DFT results

Within GGA-PBEsol, the band of the N-C stretch of CH2 bonded to C and N (mixed with the N-C stretch of CH3 bonded to N; 2 modes per cell) at the reacting site after the step O-H* + O-Hf(NEtMe)3* → (O)2Hf(NEtMe)2* + HNEtMe (earlier: Hf(NEtMe)4 binds at O-H and loses NEtMe as HNEtMe) on a-SiO₂ surface at a coverage of 4.1 OH/nm² (1.5 nm² cell) (remark: not checked against measurements; one small patch, and a learned potential made the glass; the product may have lower forms) is found to have a surface-normal component of the infrared intensity per cell of 2.7 km/mol.